Calculated properties

W (110), bare, inhibitor layer of phenol (bound by phenol → C6H5O* + ½ H2), 1.48 nm² supercell | rev-vdW-DF2//r2SCAN+rVV10 (remark: r2SCAN+rVV10 missed its lab check on layers' densities and losses; its electronic state is in doubt) | differential reaction energy per molecule between coverages of 2.7 and 3.4 nm⁻² -1.02 eV